Calculated properties

[PET-OMAD-S (machine-learned potential)] SnSi₅ in #44: shear modulus (Hill average) = 39.94 GPa, Young's modulus (Hill average) = 102.0 GPa, Poisson's ratio (Hill average) = 0.276, Vickers hardness (empirical estimate) = 6.031 GPa, longitudinal speed of sound in a polycrystal = 6.300 km/s, transverse speed of sound in a polycrystal = 3.502 km/s
[GGA-PBEsol] ordered Hf₀.₅Zr₀.₅TiNbN₃ in #38 (remark: doubtful: it relaxed to a cell whose proportions differ from the given one's by over 8%): formation energy = -1.65 eV per atom
[DFT-LDA] BaPt₃P in #99: volume = 18.5 Å³ per atom
[r²SCAN] chalcopyrite silver aluminium diselenide in #122, under an applied pressure of 2 GPa: change in volume = -3.103 %
[AM05] ordered Sc₀.₂₅In₀.₅Al₀.₂₅N in #82: mean electron effective mass = 0.33 electron masses
[evGW0@r2SCAN] Cs₂Bi₂O₅ in #1, uniaxial strain ε = -1.5% along [100]: theoretical smallest direct gap = 3.292 eV
[PET-OMAD-S (machine-learned potential)] ordered Tl₂PtSTe₀.₅Se₀.₅ in #8, with the lattice vectors of Cs₄Pt₂S₂TeSe (remark: without LO-TO splitting): highest zone-center phonon frequency = 285 cm⁻¹
[TASK] ordered Mg₀.₂₅Hg₀.₂₅Zn₀.₅Se in #156: mean electron effective mass = 0.17 electron masses
[HSE] IrAgCuAl in #216: volume = 14.0 Å³ per atom
[GGA-PBEsol] ordered Mg₀.₂₅Cd₀.₅Zn₀.₂₅O in #160, [0001]–[11-20] shear strain: +5.4%: lowest optical phonon at the zone centre (negative if imaginary) = 24.84 cm⁻¹
[LAK] 2H-barium nickel trioxide (remark: doubtful: it includes the strain energy of another functional's geometry): formation energy = -2.05 eV per atom
[DFT-LDA] Sc₂Se₃ (scandium sesquiselenide) in #148: formation energy = -1.72 eV per atom
[optB88-vdW] La₄O in #221: theoretical band gap = 0.00 eV
[HSE12s] ordered Ba₀.₅Sr₀.₅NiO₃ in #225 (remark: doubtful): volume = 11.9 Å³ per atom
[GGA-PBEsol] ordered Mg₀.₇₅Hg₀.₂₅O in #156 (remark: doubtful: the gap is so narrow that the bands may be inverted): mean electron effective mass = 0.19 electron masses
[BEEF-vdW] Sr3Zn in P4/mmm: volume = 42.7 Å³ per atom
[GGA-PBEsol] HfCr5Ga2 in P-4m2: formation energy = 0.02 eV per atom
[r²SCAN] Gd₃CoSn in #221: lowest optical phonon at the zone centre (negative if imaginary) = 58.72 cm⁻¹
[PET-MAD-S 1.6 (machine-learned potential)] V₃SnN in #221: longitudinal speed of sound in a polycrystal = 6.138 km/s, transverse speed of sound in a polycrystal = 2.842 km/s, elastic Debye temperature = 406.8 K
[GGA-PBEsol] HfTaMo₂ in #225: formation energy = -0.08 eV per atom
[PET-OMAD-S (machine-learned potential)] Ge₃Pb₅ in #215: lowest optical phonon at the zone centre (negative if imaginary) = 14.35 cm⁻¹
[B3PW91] InAlPAs in Pmc21: theoretical band gap = 2.26 eV
[GW (G0W0@r2SCAN)] Ga2AlSb3 in I-4m2: theoretical band gap = 1.30 eV
[optB86b-vdW] ScZrAl in #129: theoretical band gap = 0.00 eV